{"compound": "CoAu₂Ag", "space_group": "C2/m", "method": "PBEsol", "E_form [eV/atom]": 0.2}